Crystal; Space group; System; Theory; Remark; Depth of the conduction band minimum below the vacuum level in semilocal DFT [eV]; Ionization potential (semilocal DFT) [eV]; measured
KSbO₂(0 1 0) surface; No. 15; -; r²SCAN+rVV10; -; 1.95; 4.11; -
Pb2UO5; C2/c; (110) surface; r²SCAN+rVV10; -; 4.06; 5.86; -
Bi3O2Se3; I4/mmm; (001) surface; r²SCAN+rVV10; -; 4.46; 5.05; -
Na₂Mg₃F₈(1 0 0) surface; No. 12; -; r²SCAN+rVV10; -; -0.42; 7.22; -
Cd2GeS4; I-42m; (101) surface; r²SCAN+rVV10; -; 4.24; 6.77; -
zinc-blende GaAs; F-43m; (110) surface; r²SCAN+rVV10; -; 4.37; 5.16; electron affinity = 4.07 eV (single crystal, (110) face, photoelectric threshold minus gap), ionisation energy = 5.4 eV (single crystal, (110) face, cleaved surface, photoelectric yield spectra)
Ba₂PbB₆O₁₂(0001) surface; No. 167; -; r²SCAN+rVV10; -; 0.48; 5.03; -
In4Sb2S9; P21/m; (101) surface; r²SCAN+rVV10; -; 3.67; 5.44; -
HoAgTe2; P-421m; (001) surface; DFT (r2SCAN); 4f levels left out; 3.87; 4.96; -
praseodymium scandium oxide(1 0 0) surface; No. 62; -; DFT (r2SCAN); 4f levels left out; 1.46; 6.36; -
Nd₂GeO₅(1 0 0) surface; No. 14; -; DFT (r2SCAN); "about 0.6 eV more on a face of like energy; 4f levels left out"; 1.36; 6.00; -
Ca₆HfO₈(1 0 0) surface; No. 225; -; r²SCAN+rVV10; from the mean of two faces 0.3 eV apart; 0.31; 4.98; -